Computed values

At the DFT (r2SCAN) level, strontium trisulfide [P-42_1m] shows a hole effective mass in the ab plane of 2.2 mₑ and a hole effective mass along the c axis of 2.8 mₑ.
At the DFT (r2SCAN) level, Na2AgSrF8 [P-1] shows an effective hole mass parallel to b of 0.93 mₑ and an effective hole mass along a direction tilted 2° from the normal to the b–c plane of 21 mₑ.
At the r2SCAN+rVV10 level, BaCaMgSbAs [Cmc2_1] shows a hole effective mass along the c axis of 0.20 mₑ, an effective hole mass parallel to b of 0.73 mₑ and an a-axis hole mass mh,a of 1.3 mₑ.
According to DFT (r2SCAN), SrLaO2(O2) [Cm] has a hole effective mass at 16° from the normal to the ab plane of 2.0 mₑ, a valence-band hole effective mass at an angle of 16° to a of 4.3 mₑ and an effective hole mass parallel to b of 6.6 mₑ.
According to DFT (r2SCAN), MgZn2O3 [Immm] has an effective hole mass parallel to b of 0.55 mₑ, a hole effective mass along the c axis of 3.7 mₑ and an a-axis hole mass mh,a of 4.1 mₑ.
At the r2SCAN+U+rVV10 level, CsK2VCl6 [R3] shows a hole effective mass in the ab plane of 23 mₑ and a hole effective mass along the c axis of 35 mₑ.
According to r2SCAN+rVV10, Mo2TeSe3 [P3m1] has a hole effective mass in the ab plane of 0.97 mₑ and a hole effective mass along the c axis of 7.0 mₑ.
According to DFT (r2SCAN), lutetium scandate [Pnma] has an effective hole mass parallel to b of 1.1 mₑ, an a-axis hole mass mh,a of 6.5 mₑ and a hole effective mass along the c axis of 6.9 mₑ.
At the DFT (r2SCAN) level, BaSr2GaO4F [I4/mcm] shows a hole effective mass in the ab plane of 4.1 mₑ and a hole effective mass along the c axis of 2.0 mₑ.
At the r2SCAN+U+rVV10 level, HgCoBr4 [P-42c] shows a hole effective mass in the ab plane of 1.6 mₑ and a hole effective mass along the c axis of 1.6 mₑ.
At the r2SCAN+rVV10 level, platinum(II) bromide [R-3m] shows a hole effective mass in the ab plane of 21 mₑ and a hole effective mass along the c axis of 7.5 mₑ.
According to r2SCAN+rVV10, CsNb2PS10 [Pc] has a hole effective mass along [101] of 1.4 mₑ, a hole effective mass at 6° from [10−1] of 3.2 mₑ and an effective hole mass parallel to b of 17 mₑ.
According to r2SCAN+rVV10, SrAl2SnS6 [C2/c] has a m* of holes at 6° from the c-axis of 2.0 mₑ, an effective hole mass parallel to b of 2.2 mₑ and an effective hole mass along a direction tilted 6° from the normal to the b–c plane of 2.4 mₑ.
According to r2SCAN+rVV10, ZrSe2Br2 [P-1] has a hole effective mass at 21° from [01−1] of 0.99 mₑ, a valence-band hole effective mass at an angle of 16° to a of 2.2 mₑ and a hole effective mass at 10° from [1−1−1] of 7.9 mₑ.
According to DFT (r2SCAN), Tm2O2(CN2) [P-3m1] has a hole effective mass in the ab plane of 2.5 mₑ and a hole effective mass along the c axis of 4.0 mₑ.
At the DFT (r2SCAN) level, Li2PtS2 [Immm] shows a hole effective mass along the c axis of 0.78 mₑ, an effective hole mass parallel to b of 1.0 mₑ and an a-axis hole mass mh,a of 1.1 mₑ.